{"compound": "WIr5Al4", "space_group": "P4/mmm", "method": "r²SCAN+D3(BJ)+SOC", "D(E) averaged from about 0.2 eV below to about 0.2 eV above EF [states/eV per atom]": 0.202}
{"compound": "(101̄0) Al₃IrHf₃Si₂ surface", "space_group": "P6̄2m", "system": "17.0 Å film", "method": "GGA-PBEsol", "D(E) averaged from about 0.2 eV below to about 0.2 eV above EF [states/eV per atom]": 0.588}
{"compound": "(001) NiNbAs surface", "space_group": "Pnma", "system": "3.6 Å film", "method": "BLYP", "D(E) averaged from about 0.2 eV below to about 0.2 eV above EF [states/eV per atom]": 1.044}
{"compound": "Y3Au5", "space_group": "P-62m", "system": "(10-10) surface, 12.6 Å film", "method": "HSE", "D(E) averaged from about 0.2 eV below to about 0.2 eV above EF [states/eV per atom]": 0.583}
{"compound": "Al₄GaY₅", "space_group": "P4/mmm", "method": "TASK", "D(E) averaged from about 0.2 eV below to about 0.2 eV above EF [states/eV per atom]": 0.304}
{"compound": "CaMg2Cu2", "space_group": "C2/m", "method": "r²SCAN", "D(E) averaged from about 0.2 eV below to about 0.2 eV above EF [states/eV per atom]": 0.417}
{"compound": "Co3Zn", "space_group": "R-3m", "method": "GGA-PBEsol", "D(E) averaged from about 0.2 eV below to about 0.2 eV above EF [states/eV per atom]": 1.030, "⟨vF⟩ [10⁵ m/s]": 2.851, "electron spin polarization in an energy window around EF [%]": -59.97, "Voigt–Reuss–Hill shear modulus [GPa]": 79.54, "VRH Young's modulus [GPa]": 210.4, "single-crystal elastic constant C11 [GPa]": 346.7}
{"compound": "(112̄0) AlAuV₄C₂ surface", "space_group": "P6̄m2", "system": "4.3 Å film", "method": "LDA", "D(E) averaged from about 0.2 eV below to about 0.2 eV above EF [states/eV per atom]": 0.611}
{"compound": "(001) Cu₅Au₆ surface", "space_group": "Immm", "system": "17.8 Å film", "method": "HSEsol", "D(E) averaged from about 0.2 eV below to about 0.2 eV above EF [states/eV per atom]": 0.235}
{"compound": "(100) HfSc₂Ge₂ surface", "space_group": "P4/mbm", "system": "7.1 Å film", "method": "r²SCAN", "D(E) averaged from about 0.2 eV below to about 0.2 eV above EF [states/eV per atom]": 1.385}
{"compound": "ScZr2Ni2", "space_group": "P4/mbm", "system": "(101) surface, 10.4 Å film", "method": "vdW-DF3-opt2", "D(E) averaged from about 0.2 eV below to about 0.2 eV above EF [states/eV per atom]": 1.103}
{"compound": "(112̄0) In₂Rh₃Mg surface", "space_group": "P3̄m1", "system": "8.9 Å film", "method": "MVS", "D(E) averaged from about 0.2 eV below to about 0.2 eV above EF [states/eV per atom]": 0.436}
{"compound": "(010) CoRu₂Mn₃As₃ surface", "space_group": "Amm2", "system": "5.5 Å film", "method": "r²SCAN", "D(E) averaged from about 0.2 eV below to about 0.2 eV above EF [states/eV per atom]": 0.445, "electron spin polarization in an energy window around EF [%]": 51.10, "maximum local spin moment [Bohr magnetons]": 4.054}
{"compound": "(112̄0) TiHfAsP surface", "space_group": "P3̄m1", "system": "5.4 Å film", "method": "GGA-PBEsol", "D(E) averaged from about 0.2 eV below to about 0.2 eV above EF [states/eV per atom]": 0.478}
{"compound": "HfTiGe4", "space_group": "C2/m", "method": "GGA-PBEsol", "D(E) averaged from about 0.2 eV below to about 0.2 eV above EF [states/eV per atom]": 0.543, "Voigt–Reuss–Hill shear modulus [GPa]": 74.24, "VRH Young's modulus [GPa]": 184.2, "Poisson's ratio (Voigt–Reuss–Hill average)": 0.241, "longitudinal sound velocity vl (polycrystalline) [km s⁻¹]": 5.025, "isotropic aggregate VS [km s⁻¹]": 2.936}
{"compound": "(111) Rh₆Mn₂B surface", "space_group": "Fm3̄m", "system": "13.4 Å film", "method": "GGA-PBEsol", "D(E) averaged from about 0.2 eV below to about 0.2 eV above EF [states/eV per atom]": 1.285, "electron spin polarization in an energy window around EF [%]": 36.90, "maximum local spin moment [Bohr magnetons]": 3.900}